Computed values

HSE06@PBE run on In5AlTe6, sheet (remark: doubtful) finished: electron affinity χ = 3.50 eV